Q: What does r²SCAN give for Ir2InP(001) (Pmmn, #59)?
A: The WF is 3.74 eV.